SCAN predicts that the (110) surface of B3 aluminum phosphide (5.8 Å thick layer) (remark: doubtful: it includes the strain energy of another functional's geometry) has a surface energy γ of 1.13 J/m^2.
PBE predicts that the (0001) surface of WPb2 in P6222 (10.2 Å thick layer) has a surface energy γ of 0.46 J/m^2.